r2SCAN meta-GGA gives Au$_{8}$In$_{2}$Bi (space group P-1) (+1.6% biaxial strain in the (100) plane) a density of states within about 0.4 eV of the Fermi level of 0.311 states/eV per atom.